Calculated properties

Task: estimate the GGA-PBEsol result for RuPdAlGa intermetallic (space group Pmmm) (in the unit cell of RuPdZnGa).
Answer: density of states within about 0.2 eV of the Fermi level 0.296 states/eV per atom, mean Fermi velocity 5.494 10⁵ m/s, Drude plasma energy (mean over directions) 4.855 eV and resistivity times mean free path, ρλ (mean over directions) 16.38 10⁻¹⁶ Ω m²

Task: estimate the AM05 result for VW₂ intermetallic (space group C2/m).
Answer: density of states within about 0.2 eV of the Fermi level 0.518 states/eV per atom

Q: What does WC give for zirconium silver silicide (Zr₂AgSi) (space group P4/mmm)?
A: The density of states within about 0.2 eV of the Fermi level is 0.739 states/eV per atom and the mean Fermi velocity is 3.916 10⁵ m/s.

Task: estimate the HSEsol+SOC result for La₂AgAuIn₂Ga₄ (space group C2) (+1.6% biaxial strain parallel to (001)).
Answer: density of states within about 0.2 eV of the Fermi level 0.232 states/eV per atom

Task: estimate the WC result for ordered Sr₀.₅Ba₀.₅Al (space group Amm2).
Answer: density of states within about 0.2 eV of the Fermi level 1.121 states/eV per atom and mean Fermi velocity 2.527 10⁵ m/s

Task: estimate the r²SCAN result for TaNb₂V₂Mo intermetallic (space group Cmmm).
Answer: density of states within about 0.2 eV of the Fermi level 1.310 states/eV per atom

Q: What does GGA-PBEsol give for MgIrZn intermetallic (space group I4mm)?
A: The density of states within about 0.2 eV of the Fermi level is 0.255 states/eV per atom, the mean Fermi velocity is 7.521 10⁵ m/s, the shear modulus (Hill average) is 64.42 GPa, the Young's modulus (Hill average) is 163.3 GPa, the elastic constant C11 is 186.8 GPa and the elastic constant C12 is 113.9 GPa.

Task: estimate the mBEEF result for MgScPt (space group Cmcm).
Answer: density of states within about 0.2 eV of the Fermi level 0.601 states/eV per atom

Q: What does r²SCAN+SOC give for Li₂Ga intermetallic (space group Cmcm) (uniaxially strained by -2% along [010])?
A: The density of states within about 0.2 eV of the Fermi level is 0.212 states/eV per atom, the energy relative to the unstrained cell is 1.115 meV/atom and the uniaxial stress, positive in tension is -1.173 GPa.

Task: estimate the LDA (VWN) result for V₂Ir₃Ga intermetallic (space group P4/mmm).
Answer: density of states within about 0.2 eV of the Fermi level 0.811 states/eV per atom

Task: estimate the rVV10 result for TaS2 (space group R-3m).
Answer: density of states within about 0.2 eV of the Fermi level 0.545 states/eV per atom and mean Fermi velocity 4.911 10⁵ m/s

Q: What does optB88-vdW give for zirconium nitride (space group P6̄2m)?
A: The density of states within about 0.2 eV of the Fermi level is 0.717 states/eV per atom.

Task: estimate the LDA result for Ti₃S₅Te (space group P31m).
Answer: density of states within about 0.2 eV of the Fermi level 0.309 states/eV per atom

Task: estimate the r²SCAN+D3(BJ)-ATM result for lanthanum scandium indium nitride (LaSc₂InN) (space group P4/mmm).
Answer: density of states within about 0.2 eV of the Fermi level 0.525 states/eV per atom

Task: estimate the r²SCAN result for Zr₂VIn intermetallic (space group P4/mmm).
Answer: density of states within about 0.2 eV of the Fermi level 1.117 states/eV per atom, mean Fermi velocity 2.675 10⁵ m/s, Drude plasma energy (mean over directions) 3.501 eV, Drude plasma energy (in the basal plane) 4.065 eV, Drude plasma energy (along c) 1.929 eV and resistivity times mean free path, ρλ (mean over directions) 12.67 10⁻¹⁶ Ω m²

Q: What does r²SCAN+D3(BJ)-ATM give for hafnium boride (Hf₃B₄) (space group Immm)?
A: The density of states within about 0.2 eV of the Fermi level is 0.299 states/eV per atom.

Q: What does GGA-PBEsol give for zirconium aluminum nitride (Zr₂AlN) (space group R3̄m) (in the unit cell of Zr₂InN)?
A: The density of states within about 0.2 eV of the Fermi level is 0.411 states/eV per atom and the mean Fermi velocity is 4.072 10⁵ m/s.

Q: What does HISS give for hafnium titanium oxide (Hf₂Ti₂O) (space group P3̄m1) (in the unit cell of Hf₂Zr₂O)?
A: The density of states within about 0.2 eV of the Fermi level is 0.610 states/eV per atom.

Q: What does r²SCAN give for lanthanum platinum silicide (LaPtSi₂) (space group R3̄m)?
A: The density of states within about 0.2 eV of the Fermi level is 0.338 states/eV per atom, the mean Fermi velocity is 5.818 10⁵ m/s, the Drude plasma energy (mean over directions) is 4.128 eV, the Drude plasma energy (in the basal plane) is 4.183 eV, the Drude plasma energy (along c) is 4.017 eV and the resistivity times mean free path, ρλ (mean over directions) is 18.45 10⁻¹⁶ Ω m².

Q: What does OFR2 give for dimanganese nitride (space group P6₃/mmc) (+1.2% biaxial strain parallel to (0001))?
A: The density of states within about 0.2 eV of the Fermi level is 0.837 states/eV per atom, the energy relative to the unstrained cell is 4.508 meV/atom and the mean in-plane stress, positive in tension is 7.475 GPa.

Q: What does HSE06 give for Nb4SiC2P (space group P-6m2)?
A: The density of states within about 0.2 eV of the Fermi level is 0.263 states/eV per atom.

Q: What does r²SCAN+SOC give for ordered Ta₀.₅Nb₀.₅Ru₃ (space group P4/mmm)?
A: The density of states within about 0.2 eV of the Fermi level is 1.097 states/eV per atom.

Task: estimate the sX-LDA result for CdSbP (space group P3m1).
Answer: density of states within about 0.2 eV of the Fermi level 0.307 states/eV per atom

Task: estimate the GGA-PBEsol result for MgCu₄Al intermetallic (space group F4̄3m) (in the unit cell of MgCu₄In).
Answer: density of states within about 0.2 eV of the Fermi level 0.475 states/eV per atom

Q: What does HSE12 give for Al4BP4Sb (space group R3m) (at 3 GPa)?
A: The density of states within about 0.2 eV of the Fermi level is 0.027 states/eV per atom.

Q: What does vdW-DF3-opt1 give for aluminum diboride (space group P6/mmm)?
A: The density of states within about 0.2 eV of the Fermi level is 0.125 states/eV per atom.

Q: What does GGA-PBEsol give for δ-Al3Ni2 (space group P-3m1) (+1.5% shear strain between [0001] and [11-20])?
A: The density of states within about 0.2 eV of the Fermi level is 0.260 states/eV per atom, the energy relative to the unstrained cell is 0.862 meV/atom and the shear stress is 1.395 GPa.

Task: estimate the WC result for fluorite-type PtIn₂ (uniaxially strained by +0.75% along [110]).
Answer: density of states within about 0.2 eV of the Fermi level 0.380 states/eV per atom, mean Fermi velocity 11.38 10⁵ m/s, energy relative to the unstrained cell 0.288 meV/atom and uniaxial stress, positive in tension 0.563 GPa

Q: What does GGA-PBEsol give for ScTiAuGa intermetallic (space group P4mm)?
A: The density of states within about 0.2 eV of the Fermi level is 0.889 states/eV per atom, the mean Fermi velocity is 2.897 10⁵ m/s, the shear modulus (Hill average) is 50.99 GPa, the Young's modulus (Hill average) is 133.5 GPa, the elastic constant C11 is 154.3 GPa and the elastic constant C12 is 79.02 GPa.

Task: estimate the r²SCAN result for NiRu₂Al₃ intermetallic (space group P3̄m1).
Answer: density of states within about 0.2 eV of the Fermi level 0.218 states/eV per atom, Drude plasma energy (mean over directions) 5.224 eV, Drude plasma energy (in the basal plane) 5.388 eV, Drude plasma energy (along c) 4.879 eV, resistivity times mean free path, ρλ (mean over directions) 14.38 10⁻¹⁶ Ω m² and resistivity times mean free path, ρλ (in the basal plane) 13.73 10⁻¹⁶ Ω m²

Task: estimate the r²SCAN+SOC result for ScCu2Al (space group Fm-3m).
Answer: density of states within about 0.2 eV of the Fermi level 0.372 states/eV per atom and mean Fermi velocity 5.915 10⁵ m/s

Q: What does LDA+SOC give for lanthanum palladium zinc germanide (LaPdZnGe₂) (space group I4̄m2)?
A: The density of states within about 0.2 eV of the Fermi level is 0.262 states/eV per atom.